Crystal; Space group; System; Method; Result; lab value
tetragonal Ti4Ru3Cu2; No. 139; -; PBE; "lowest plasma frequency of any direction 2.00 eV; highest plasma frequency of any direction 3.73 eV; root-mean-square Fermi velocity 3.42 10⁵ m/s; resistivity times mean free path 18.8 10⁻¹⁶ Ω m²; resistivity times mean free path, along the best axis 13.8 10⁻¹⁶ Ω m²; resistivity times mean free path, along the worst axis 66.5 10⁻¹⁶ Ω m²"; -
tetragonal LiYC; No. 129; -; HSE06; formation energy -0.02 eV per atom; -
cubic SbAs; No. 225; -; r²SCAN+rVV10; "share of sunlight that a flat surface absorbs 7 %; plasmonic quality −ε1/ε2 at 633 nm 3.49; reflectance at 633 nm 93 %; transmittance of daylight through a film 10 nm thick 13 %; contrast of the reflectance between polarisations at 633 nm 0 points; mean ε2 of the transitions between bands from 800 to 2500 nm 140.3"; -
rhombohedral RbAcO2; No. 166; -; a calculation of effective masses (r²SCAN on HSE06's structure, without spin-orbit coupling); "hole mass in the lightest direction 1.13 mₑ; hole mass in the heaviest direction 2.12 mₑ; holes' distance to the next band at their edge 0.15 eV; electrons' least distance to the next band, among the states near their edge 2.26 eV; holes' least distance to the next band, among the states near their edge 0.08 eV"; -
orthorhombic Ti4NbC4N; No. 44; -; r2SCAN; formation energy -1.14 eV per atom; -
SrYS2; P4/nmm; -; PBE; volume 24.1 Å³ per atom; -
tetragonal CsHgScI6; No. 82; -; r²SCAN+rVV10; volume 42.7 Å³ per atom; -
K2MgSnSe4; I-42m; -; r²SCAN+rVV10; formation energy -1.18 eV per atom; -
tetragonal Mg3Cd; No. 139; -; r2SCAN; volume 21.7 Å³ per atom; -
tetragonal ZrNiAl5; No. 123; -; r2SCAN; "phonon-limited resistivity at 300 K along the best direction in r2SCAN 14.68 μΩ cm; ratio of the highest to the lowest resistivity by direction in r2SCAN 2.18; phonon-limited resistivity at 77 K by Ziman's formula 2.01 μΩ cm; rise of the phonon-limited resistivity with temperature at 300 K in r2SCAN 0.38 % per K; Drude lifetime of the electrons at 300 K in r2SCAN 11.9 fs; plasma energy in r2SCAN 4.79 eV"; -
orthorhombic Na2HPO4; No. 31; -; r2SCAN; "largest coupling of a longitudinal thickness vibration 15.3 %; largest longitudinal piezoelectric strain coefficient 10.8 pC/N; largest longitudinal piezoelectric stress coefficient 0.90 C/m²; largest transverse coefficient e31,f of a clamped film 0.36 C/m²; largest longitudinal piezoelectric voltage coefficient 193.0 mV m/N; largest harvesting figure e31,f²/ε 3.3 GPa"; -
LuNbN2; P63/mmc; -; r²SCAN+rVV10; calculated Kane energy of the transition across the least direct gap 5.11 eV; -
tetragonal InAlS2; No. 122; -; HSE06; volume 25.1 Å³ per atom; -
In2Se5; I4/m; -; r2SCAN; calculated band gap 1.65 eV; -
NaTaSi2P4; R3m; -; r²SCAN+rVV10; calculated band gap 0.00 eV; -
tetragonal CaRhN; No. 131; -; r2SCAN; volume 16.1 Å³ per atom; -
RbBe2F5; C2; -; r²SCAN, of the electrons alone, at long wavelengths; "refractive index 1.335; birefringence 0.007"; RbBe2F5 (phase not stated): refractive index = 1.332 (mean index)
ScPtBi; F-43m; -; PBEsol, harmonic; "lowest optical phonon at Γ (negative if imaginary) by PBEsol 136 cm⁻¹; highest phonon at Γ without the LO shift by PBEsol 201 cm⁻¹; lowest phonon among the waves that double the cell (negative if imaginary) by PBEsol 62 cm⁻¹; most imaginary phonon (negative, or 0 if there is none) by PBEsol 0 cm⁻¹; top of the phonon spectrum by PBEsol 241 cm⁻¹; mean phonon frequency by PBEsol 138 cm⁻¹"; -
tetragonal NbO(PO4); No. 129; temperature: 600; r2SCAN; "lattice thermal conductivity in its best direction at 600 K by the Boltzmann equation in r2SCAN 6.45 W/(m K); mean lattice thermal conductivity with one isotope of each element at 600 K by the Boltzmann equation in r2SCAN 6.01 W/(m K); share of the heat-carrying phonons' scattering that is by four-phonon collisions at 600 K by the Boltzmann equation in r2SCAN 22 %; free path beyond which half of the heat is carried at 600 K by the Boltzmann equation in r2SCAN 7.2 nm"; -
monoclinic La2TiO3S2; No. 8; -; G0W0 with the Bethe-Salpeter equation (from r²SCAN); "energy of the lowest direct exciton by G0W0 and the Bethe-Salpeter equation 3.16 eV; calculated binding energy of the exciton that the optical gap counts 0.66 eV"; -
orthorhombic LaRhSi2; No. 63; -; linear response in PBEsol; electron-phonon coupling λ 0.63; -
rhombohedral Li3ZnNCl2; No. 160; -; r²SCAN+D4; magnetic moment 0.00 μB per atom; -
rhombohedral SrCa2SnS4; No. 166; -; r2SCAN; formation energy -1.91 eV per atom; -
orthorhombic GdNiB4; No. 65; -; r2SCAN; bulk modulus 194 GPa; -
hexagonal KNa4Cl5; No. 194; -; r²SCAN+rVV10; volume 23.1 Å³ per atom; -
As2PTe3I3; P31m; -; r²SCAN, averaged at 300 K; mean hole mass 0.56 mₑ; -
trigonal ScBe2Ge2; No. 164; -; r2SCAN; formation energy -0.26 eV per atom; -
rhombohedral RbSr3BiO6; No. 167; element: Sr; r²SCAN, harmonic; "lowest optical phonon at Γ (negative if imaginary) by r2SCAN 38 cm⁻¹; highest phonon at Γ without the LO shift by r2SCAN 533 cm⁻¹; lowest phonon among the waves that double the cell (negative if imaginary) by r2SCAN 31 cm⁻¹; most imaginary phonon (negative, or 0 if there is none) by r2SCAN 0 cm⁻¹; top of the phonon spectrum by r2SCAN 533 cm⁻¹; mean phonon frequency by r2SCAN 246 cm⁻¹"; -
monoclinic IrBrCl2; No. 12; -; r2SCAN; electronic permittivity 4.93; -
tetragonal Na2Ag; No. 140; -; PBEsol with the coupling to phonons; Sommerfeld coefficient γ 2.83 mJ/(mol K²); -
tetragonal CaMg4Ag2Ge2; No. 123; -; r2SCAN; volume 20.3 Å³ per atom; -
cubic NaB6; No. 221; -; PBEsol, fully quasi-harmonic; mean linear thermal expansion at 300 K in the full quasi-harmonic approximation by PBEsol 5.1 10⁻⁶/K; -